Formula & Symmetry & Functional & Remark & Formation energy [eV/atom] \\
\hline
ScMnGe & P4/nmm & HSE06 & doubtful: it includes the strain energy of another functional's geometry & -0.47 \\
CsNa$_2$As & R3m & PBEsol+D3 & - & -0.34 \\
KAg$_3$CdC$_6$N$_6$ & P312 & r²SCAN & - & 0.15 \\
ZrV$_2$S & Cmcm & r2SCAN+SOC & - & -0.82 \\
FeSbO4 & I41md & PBEsol & doubtful & -1.35 \\
MoCu2 & I4/mmm & r²SCAN & - & 0.19 \\
In$_2$S & C2/m & WC & doubtful: it includes the strain energy of another functional's geometry & -0.34 \\
K$_2$PbAs$_2$ & Ibam & PBEsol & - & -0.23 \\
ordered Sn$_{0.5}$Ge$_{0.5}$As & I-42d & PBEsol & - & 0.14 \\
BaSr$_2$O$_3$ & C2/c & MACE-MPA-0 (machine-learned potential) & - & -2.75 \\
Fe$_3$Cu & Pm-3m & PBEsol & - & 0.14 \\
ZnGaAlO$_4$ & I-4 & r²SCAN & - & -2.34 \\
HfTiGe & P-62m & PBEsol & - & -0.76 \\
FePtNi$_4$ & C2/m & OFR2 & doubtful: it includes the strain energy of another functional's geometry & -0.11 \\
Sc2Ge2Te7 & C2/m & LAK & doubtful: it includes the strain energy of another functional's geometry & -0.37 \\
TaSn2PtTe8 & P3m1 & r2SCAN+rVV10 & doubtful: it includes the strain energy of another functional's geometry & -0.23 \\